{"compound": "hydroxylated m-HfO2(-111) with terminal and bridging OH coverages of 2.3 and 2.3 nm⁻²", "system": "Hf atom (in C8H13HfO; bonded to O and 6 C, and to 2 O of the surface) of the adsorbed product of the step O-H* + Hf(MeCp)2Me(OMe) → O-Hf(MeCp)Me(OMe)* + MeCpH, θ = 0.76 nm⁻²", "method": "r2SCAN on r2SCAN+rVV10 geometries", "remark": "the product may have lower forms", "atoms-in-molecules (AIM) charge on Hf in the ground state [e]": 2.37, "Hf Bader charge (core-hole state, incl. hole charge) [e]": 2.36, "change in adsorbate Bader electron population from the ground state to the core-hole state (overestimates electron transfer)": 0.37}